Q: What does BEEF-vdW give for the (001) V2MoAu surface (P4/nmm, no. 129) (slab thickness = 12.3 Å)?
A: The mean density of states in a window of roughly ±0.2 eV centred on EF is 0.962 states/eV per atom.

Q: What does HISS give for the (010) Fe5NiAl6 surface (Cmmm, no. 65) (slab thickness = 6.0 Å)?
A: The mean density of states in a window of roughly ±0.2 eV centred on EF is 0.209 states/eV per atom, the spin polarization ratio near the Fermi energy is 45.72 % and the largest local spin magnetic moment μ_spin is 2.695 μ_B.

Task: estimate the GGA-PBEsol result for the (10-10) PtAu2 surface (P-3m1, no. 164) (slab thickness = 12.2 Å).
Answer: mean density of states in a window of roughly ±0.2 eV centred on EF 0.505 states/eV per atom

Task: estimate the r²SCAN result for the (10-11) surface of ThCd2 (P6/mmm) (15.9 Å film) (remark: doubtful).
Answer: mean density of states in a window of roughly ±0.2 eV centred on EF 0.655 states/eV per atom

Task: estimate the r²SCAN result for MnCo3Al4 (P4/mmm, no. 123) (remark: doubtful).
Answer: mean density of states in a window of roughly ±0.2 eV centred on EF 0.337 states/eV per atom, spin polarization ratio near the Fermi energy -23.63 % and largest local spin magnetic moment μ_spin 2.521 μ_B

Task: estimate the DFT-LDA result for the (100) surface of In2GaTe2Se (I4mm) (8.4 Å film).
Answer: mean density of states in a window of roughly ±0.2 eV centred on EF 0.381 states/eV per atom

Q: What does r2SCAN+D3(BJ)-ATM+SOC give for Mg4Ag3Sn (R-3m)?
A: The mean density of states in a window of roughly ±0.2 eV centred on EF is 0.271 states/eV per atom.

Task: estimate the r²SCAN result for the (001) BaIrIn2 surface (Cmcm, no. 63) (slab thickness = 12.1 Å).
Answer: mean density of states in a window of roughly ±0.2 eV centred on EF 0.528 states/eV per atom

Task: estimate the mBEEF result for the (110) RhPtNi2 surface (P4mm, no. 99) (slab thickness = 7.5 Å).
Answer: mean density of states in a window of roughly ±0.2 eV centred on EF 1.098 states/eV per atom, spin polarization ratio near the Fermi energy -38.85 % and largest local spin magnetic moment μ_spin 1.027 μ_B

Q: What does HSE give for a film with its surfaces parallel to the (10-10) planes of YPt2Ga (ca. 11 Å thick, in the ordered crystal's own setting, outermost Pt sites occupied by Ni)?
A: The mean density of states in a window of roughly ±0.2 eV centred on EF is 0.426 states/eV per atom.

Q: What does r²SCAN give for the (110) Ta3Mo3C4 surface (P4mm, no. 99) (slab thickness = 6.6 Å)?
A: The mean density of states in a window of roughly ±0.2 eV centred on EF is 0.488 states/eV per atom.

Q: What does r²SCAN give for a film with its surfaces parallel to the (100) planes of Y2Mo2Ge2C (around 9 Å in thickness, indices relative to the ordered structure's axes)?
A: The mean density of states in a window of roughly ±0.2 eV centred on EF is 0.495 states/eV per atom.

Task: estimate the vdW-DF-C09 result for a nanosheet of NbW3S7Se (Cm, no. 8) (2-layer stack).
Answer: mean density of states in a window of roughly ±0.2 eV centred on EF 0.298 states/eV per atom

Q: What does r2SCAN+SOC give for a nanosheet of NbWS2Se2 (C2/m, no. 12) (2-layer stack)?
A: The mean density of states in a window of roughly ±0.2 eV centred on EF is 0.459 states/eV per atom.

Q: What does r²SCAN give for a film with its surfaces parallel to the (101) planes of BaSr2In3 (approximately 8 Å thick, {310} in cubic notation, with gallium replacing the outermost indium)?
A: The mean density of states in a window of roughly ±0.2 eV centred on EF is 0.616 states/eV per atom.

Q: What does GGA-PBEsol give for the (10-11) Ta4Mo surface (R-3m, no. 166) (slab thickness = 11.5 Å)?
A: The mean density of states in a window of roughly ±0.2 eV centred on EF is 1.019 states/eV per atom.

Task: estimate the HSE result for the (111) Ca2Rh6B surface (Fm-3m, no. 225) (slab thickness = 4.7 Å).
Answer: mean density of states in a window of roughly ±0.2 eV centred on EF 0.801 states/eV per atom

Task: estimate the GGA-PBEsol result for the (100) WRh3 surface (Pmmn, no. 59) (slab thickness = 10.8 Å).
Answer: mean density of states in a window of roughly ±0.2 eV centred on EF 1.057 states/eV per atom

Q: What does v2-sregTM give for V2Ni3 (Cmcm, no. 63)?
A: The mean density of states in a window of roughly ±0.2 eV centred on EF is 0.848 states/eV per atom, the spin polarization ratio near the Fermi energy is 7.89 % and the largest local spin magnetic moment μ_spin is 0.582 μ_B.

Q: What does GGA-PBEsol give for a (110) film of Sr2CaMg3 (about 9 Å thick (on the ordered crystal's own axes), with Y for the outermost Ca)?
A: The mean density of states in a window of roughly ±0.2 eV centred on EF is 1.263 states/eV per atom.

Q: What does GGA-PBEsol give for the (11-20) surface of LaPdP (P63/mmc) (8.5 Å film)?
A: The mean density of states in a window of roughly ±0.2 eV centred on EF is 0.365 states/eV per atom.

Task: estimate the r²SCAN result for the (11-20) Ti2InS surface (R3m, no. 160) (slab thickness = 5.0 Å).
Answer: mean density of states in a window of roughly ±0.2 eV centred on EF 0.522 states/eV per atom

Q: What does GGA-PBEsol give for the (100) TaMnPt2 surface (I4/mmm, no. 139) (slab thickness = 7.7 Å)?
A: The mean density of states in a window of roughly ±0.2 eV centred on EF is 0.878 states/eV per atom, the spin polarization ratio near the Fermi energy is -10.24 % and the largest local spin magnetic moment μ_spin is 4.147 μ_B.

Q: What does r²SCAN give for a film with its surfaces parallel to the (110) planes of Pt3Ag7 (approximately 9 Å thick, {111} in cubic notation, with gold replacing the outermost silver)?
A: The mean density of states in a window of roughly ±0.2 eV centred on EF is 0.498 states/eV per atom.

Task: estimate the HSE result for a film with its surfaces parallel to the (110) planes of Sc3GaO (ca. 13 Å thick, in the ordered crystal's own setting, outermost Sc sites occupied by In).
Answer: mean density of states in a window of roughly ±0.2 eV centred on EF 0.356 states/eV per atom

Task: estimate the HSE result for the (001) Ba2VS4 surface (I4/mmm, no. 139) (slab thickness = 15.6 Å) (remark: doubtful: the cells may be in different spin or electronic states, so their differences needn't come from the stated change).
Answer: mean density of states in a window of roughly ±0.2 eV centred on EF 0.089 states/eV per atom, spin polarization ratio near the Fermi energy 68.85 % and largest local spin magnetic moment μ_spin 1.098 μ_B

Q: What does r2SCAN+SOC give for the (100) CaAu2Al surface (Pnma, no. 62) (slab thickness = 11.2 Å)?
A: The mean density of states in a window of roughly ±0.2 eV centred on EF is 0.440 states/eV per atom.

Task: estimate the r2SCAN-L result for SrNi2P2 (I4/mmm).
Answer: mean density of states in a window of roughly ±0.2 eV centred on EF 0.632 states/eV per atom

Task: estimate the HSE result for the (010) HfTi2CrC4 surface (C2/m, no. 12) (slab thickness = 7.7 Å).
Answer: mean density of states in a window of roughly ±0.2 eV centred on EF 0.125 states/eV per atom, spin polarization ratio near the Fermi energy -12.62 % and largest local spin magnetic moment μ_spin 2.380 μ_B

Task: estimate the r2SCAN+rVV10 result for the (11-20) surface of FePt2Au (R-3m) (8.3 Å film).
Answer: mean density of states in a window of roughly ±0.2 eV centred on EF 0.599 states/eV per atom, spin polarization ratio near the Fermi energy -53.29 % and largest local spin magnetic moment μ_spin 3.383 μ_B

Task: estimate the GGA-PBEsol result for the (010) Fe3PdNi6 surface (P21/m, no. 11) (slab thickness = 8.1 Å).
Answer: mean density of states in a window of roughly ±0.2 eV centred on EF 1.021 states/eV per atom, spin polarization ratio near the Fermi energy -68.89 % and largest local spin magnetic moment μ_spin 2.922 μ_B

Task: estimate the r²SCAN result for the (311) Mn3Ge surface (Pm-3m, no. 221) (slab thickness = 4.3 Å).
Answer: mean density of states in a window of roughly ±0.2 eV centred on EF 0.631 states/eV per atom and spin polarization ratio near the Fermi energy -30.38 %